Computed values

Task: estimate the GGA-PBEsol result for orthorhombic ZnIn₂Se₂S₂ (space group Cmm2, #35).
Answer: hole mass (harmonic mean over directions) 0.304 m_e, shear modulus (Hill average) 21.54 GPa, Young's modulus (Hill average) 55.03 GPa, highest zone-centre vibration of the computed cell 309.4 cm⁻¹, energy of mixing from ZnIn2Se4 and ZnIn2S4 in the P-42m structure 2.562 meV/atom and Poisson's ratio (Hill average) 0.277

Task: estimate the r²SCAN result for tetragonal Y₂Au₂Sn (space group P4₂/mnm, #136).
Answer: energy of formation -0.94 eV/atom

Task: estimate the r²SCAN result for a neutral vacant silicon site (VSi) in cubic TiSiO₄ (titanium orthosilicate) (space group F-43m, #216) (24-atom supercell).
Answer: net spin moment of the cell 4 μB

Task: estimate the HISS result for hexagonal Mg₃RuPd₂In₃ (space group P-62m, #189).
Answer: volume 18.5 Å³/atom

Task: estimate the r²SCAN result for a neutral Sr vacancy in Sr3Nb4O12 (space group Im-3) (38-atom cell, from the pure elements) (remark: doubtful).
Answer: defect formation energy 3.82 eV

Task: estimate the GGA-PBEsol result for a neutral native hafnium interstitial (Hfᵢ) in tetragonal HfAgZn (space group P4/nmm, #129) (24-atom supercell).
Answer: density of states within about 0.4 eV of the Fermi level 0.514 states/eV per atom

Q: What does r²SCAN give for substitutional indium on the aluminum site (InAl) in hexagonal AuAl (space group P-6m2, #187) (with 8.33% indium)?
A: The density of states within about 0.4 eV of the Fermi level is 0.259 states/eV per atom.

Task: estimate the HSE06 result for neutral interstitial hydrogen (Hᵢ) in tetragonal Pt₄Au₅ (space group I4/mmm, #139) (27-atom supercell).
Answer: density of states within about 0.4 eV of the Fermi level 0.461 states/eV per atom

Task: estimate the r²SCAN result for monoclinic Fr₆H₂Br₃F (space group Cm, #8).
Answer: energy of formation -1.51 eV/atom

Task: estimate the r²SCAN result for AuCuF6 (space group P21/c).
Answer: bulk modulus 24 GPa

Task: estimate the r²SCAN result for a (010)-oriented orthorhombic BaPd₂Al₅ surface (space group Immm, #71) (thickness t = 18.3 Å).
Answer: work function 3.41 eV

Q: What does LDA give for a (001)-oriented orthorhombic LaNiGe₂ surface (space group Pnma, #62) (thickness t = 5.2 Å) (remark: doubtful: it includes the strain energy of another functional's geometry)?
A: The surface energy is 1.38 J/m2.

Q: What does HSE06 give for substitutional iridium on the copper site (IrCu) in cubic CuBC₄N₄ (copper(I) tetracyanoborate) (space group P-43m, #215) (1 of 4 replaced)?
A: The substitution energy is 1.83 eV.

Task: estimate the LDA result for a (101)-oriented tetragonal Ba₃Y₂O₆ surface (space group I4/mmm, #139) (thickness t = 4.3 Å).
Answer: calculated smallest direct gap 3.292 eV

Task: estimate the r2SCAN+D3(BJ) result for a (010)-oriented monoclinic CdZn₃Se₂Te₂ surface (space group Cm, #8) (thickness t = 10.5 Å).
Answer: surface energy 0.41 J/m2

Task: estimate the HSE06 result for a (11-20)-oriented hexagonal CaZnPH surface (space group P6₃mc, #186) (thickness t = 9.9 Å).
Answer: calculated smallest direct gap 2.101 eV